DFT results

We ran r2SCAN+rVV10 on trigonal At$_3$FrRb$_2$ (P$\bar{3}$m1, no. 164) and found that its energy above hull is 23 meV/atom, its density is 5.10 g/cm³ and its formation energy with spin-orbit coupling is -1.400 eV/atom. When trigonal AuBi$_2$Pd (P$\bar{3}$m1, no. 164) is calculated with r2SCAN, the absorption of a small sphere in water (400 to 700 nm) is 15 μm²/μm³ and the absorption of a small sphere in water (700 to 1350 nm) is 3.1 μm²/μm³. When Li2MgPuO4 (I-4m2) is calculated with r2SCAN+U, the energy above hull is 97 meV/atom and the density is 6.54 g/cm³. When orthorhombic Al$_6$Ru$_5$Zn (Immm, no. 71) is calculated with r2SCAN, the colour CIELAB (L*) is 76, the colour CIELAB (a*) is -1, the colour CIELAB (b*) is 6 and the colour CIELAB (C*) is 6.